Computed values

RbMnVCl6 [P312], (11-20) surface, 12.6 Å film by PBEsol → net moment 0.8 μB per atom